{"compound": "Y4Cu2Ga5", "space_group": "P2/m, no. 10", "method": "r2SCAN", "Im ε_inter at ħω = 0.5 eV": 71, "Im ε_inter at ħω = 0.75 eV": 47, "Im ε_inter at ħω = 1 eV": 34, "Im ε_inter at ħω = 1.25 eV": 24, "Im ε_inter at ħω = 1.5 eV": 20, "Im ε_inter at ħω = 2 eV": 15}
{"compound": "CaZn3Sb3", "space_group": "P63/m", "method": "r2SCAN+rVV10", "Im ε_inter at ħω = 3 eV": 15, "Im ε_inter at ħω = 5 eV": 6.9}
{"compound": "Sr2Pd2Cu", "space_group": "C2/c, no. 15", "method": "r2SCAN", "Im ε_inter at ħω = 3 eV": 8.2, "Im ε_inter at ħω = 5 eV": 4.8}
{"compound": "ScRh4Sn3", "space_group": "I4/mmm, no. 139", "method": "r2SCAN", "Im ε_inter at ħω = 0.5 eV": 73, "Im ε_inter at ħω = 0.75 eV": 60, "Im ε_inter at ħω = 1 eV": 28, "Im ε_inter at ħω = 1.25 eV": 20, "Im ε_inter at ħω = 1.5 eV": 16, "Im ε_inter at ħω = 2 eV": 15}
{"compound": "Ti4Mn3Ru", "space_group": "P4/mmm", "method": "r2SCAN", "Im ε_inter at ħω = 0.5 eV": 61, "Im ε_inter at ħω = 0.75 eV": 43, "Im ε_inter at ħω = 1 eV": 32, "Im ε_inter at ħω = 1.25 eV": 29, "Im ε_inter at ħω = 1.5 eV": 24, "Im ε_inter at ħω = 2 eV": 21}
{"compound": "BaLaRh", "space_group": "R-3m, no. 166", "method": "r2SCAN+rVV10", "Im ε_inter at ħω = 0.5 eV": 50, "Im ε_inter at ħω = 0.75 eV": 31, "Im ε_inter at ħω = 1 eV": 23, "Im ε_inter at ħω = 1.25 eV": 20, "Im ε_inter at ħω = 1.5 eV": 15, "Im ε_inter at ħω = 2 eV": 13}
{"compound": "BaMg9Zn3", "space_group": "C2/m", "method": "r2SCAN", "Im ε_inter at ħω = 0.5 eV": 128, "Im ε_inter at ħω = 0.75 eV": 88, "Im ε_inter at ħω = 1 eV": 57, "Im ε_inter at ħω = 1.25 eV": 48, "Im ε_inter at ħω = 1.5 eV": 40, "Im ε_inter at ħω = 2 eV": 18}
{"compound": "Sr2Au3Sb", "space_group": "Fmmm, no. 69", "method": "r2SCAN", "Im ε_inter at ħω = 3 eV": 8.2, "Im ε_inter at ħω = 5 eV": 6.0}
{"compound": "LaPt3Ge", "space_group": "I4mm, no. 107", "method": "r2SCAN", "Im ε_inter at ħω = 3 eV": 14, "Im ε_inter at ħω = 5 eV": 7.3}
{"compound": "Hf4Ru5Sn", "space_group": "P4/mmm, no. 123", "method": "r2SCAN", "Im ε_inter at ħω = 0.5 eV": 25, "Im ε_inter at ħω = 0.75 eV": 31, "Im ε_inter at ħω = 1 eV": 28, "Im ε_inter at ħω = 1.25 eV": 24, "Im ε_inter at ħω = 1.5 eV": 24, "Im ε_inter at ħω = 2 eV": 20}
{"compound": "LaNiCuAl5", "space_group": "Imm2", "method": "r2SCAN", "Im ε_inter at ħω = 3 eV": 17, "Im ε_inter at ħω = 5 eV": 8.1}
{"compound": "Nb6PdPt", "space_group": "Pm-3, no. 200", "method": "r2SCAN", "Im ε_inter at ħω = 0.5 eV": 120, "Im ε_inter at ħω = 0.75 eV": 87, "Im ε_inter at ħω = 1 eV": 70, "Im ε_inter at ħω = 1.25 eV": 54, "Im ε_inter at ħω = 1.5 eV": 50, "Im ε_inter at ħω = 2 eV": 35}
{"compound": "LaZn12", "space_group": "I4/mmm, no. 139", "method": "r2SCAN", "Im ε_inter at ħω = 0.5 eV": 71, "Im ε_inter at ħω = 0.75 eV": 51, "Im ε_inter at ħω = 1 eV": 39, "Im ε_inter at ħω = 1.25 eV": 36, "Im ε_inter at ħω = 1.5 eV": 44, "Im ε_inter at ħω = 2 eV": 43}
{"compound": "Mg6Au10Zn", "space_group": "P-31m", "method": "r2SCAN", "Im ε_inter at ħω = 0.5 eV": 118, "Im ε_inter at ħω = 0.75 eV": 91, "Im ε_inter at ħω = 1 eV": 54, "Im ε_inter at ħω = 1.25 eV": 34, "Im ε_inter at ħω = 1.5 eV": 25, "Im ε_inter at ħω = 2 eV": 10}
{"compound": "La2IrS", "space_group": "R-3m, no. 166", "method": "r2SCAN+rVV10", "Im ε_inter at ħω = 0.5 eV": 6.8, "Im ε_inter at ħω = 0.75 eV": 8.7, "Im ε_inter at ħω = 1 eV": 8.2, "Im ε_inter at ħω = 1.25 eV": 3.1, "Im ε_inter at ħω = 1.5 eV": 4.9, "Im ε_inter at ħω = 2 eV": 8.5}
{"compound": "Sn6Te3Se2S", "space_group": "C2/m", "method": "r2SCAN+rVV10", "Im ε_inter at ħω = 0.5 eV": 12, "Im ε_inter at ħω = 0.75 eV": 17, "Im ε_inter at ħω = 1 eV": 29, "Im ε_inter at ħω = 1.25 eV": 36, "Im ε_inter at ħω = 1.5 eV": 49, "Im ε_inter at ħω = 2 eV": 55}